{"compound": "orthorhombic AlCuTe2", "space_group": "#33", "system": "(010) facet", "method": "HSE06, as a correction to r2SCAN+rVV10", "HSE06 ionisation potential (IP) [eV]": 5.44, "hybrid-functional (HSE06) electron affinity at the most stable facet [eV]": 3.30}
{"compound": "orthorhombic NaKAs3", "space_group": "#70", "method": "r2SCAN", "magnetic moment [Bohr magnetons per atom]": 0.00}